Simulation summary

interstitial Nb in amorphous W<sub>2</sub>C, relaxed from the largest voids, mean over sites
functional: r2SCAN meta-GGA
remark: a learned potential made the glass
Bader charge of Nb (at rest): 1.27 e
Bader volume of Nb (at rest): 12.8 Å³
magnetic moment of Nb (at rest): 0 μB
distance from Nb to its nearest atom (at rest): 2.17 Å

intermetallic Ru<sub>2</sub>Al<sub>3</sub> (space group I4/mmm), vacancy-assisted Nb migration, on Al's site, paired with a vacancy of Al
functional: r2SCAN meta-GGA
Bader charge of Nb (in the lowest state): 1.30 e
magnetic moment of Nb (in the lowest state): 0 μB
relaxation volume (in the lowest state): -1.3 Å³
shortest Nb-Ru distance (in the lowest state): 2.61 Å
shortest Nb-Al distance (in the lowest state): 2.92 Å